We ran RPBE on r2SCAN geometries on Rh migration by the vacancy mechanism in TiC (Fm-3m) (on Ti's site, paired with a vacancy of Ti) (remark: not checked against measurements) and found that its solute–vacancy binding energy (positive = attractive) is 0.87 eV.
We ran rev-vdW-DF2 on the reaction Rh(acac)(cod)* → Rh(cyclo[CCH2CH2CHCHCH2CH2CH])(acac)* + H* on Rh(100) (acac: acetylacetonate, cod: 1,5-cyclooctadiene) (remark: this method missed its lab check) and found that its activation energy (E_a) relative to the adsorbed reactant state is 0.10 eV and its transition-state energy relative to the gas-phase reactant is -3.16 eV.